Simulation summary

r2SCAN gives Mn at the Ta-terminated Cu(111)/B1-TaN(111) coincidence interface (lowest-energy site, one solute atom per 0.72 nm², 13:9 surface unit cell match, twist angle 13.9°, TaN strain -2.3% and -2.3%) (remark: an idealized interface, with no sites tried inside the TaN; the partner has distorted) a distance between the manganese solute and its closest copper neighbor of 2.48 angstrom, an atoms-in-molecules (AIM) charge of the Mn solute atom of 0.70 e, a Hirshfeld magnetic moment of the Mn solute of 3.90 μB and a Voronoi volume of the Mn solute of 12.2 Å^3.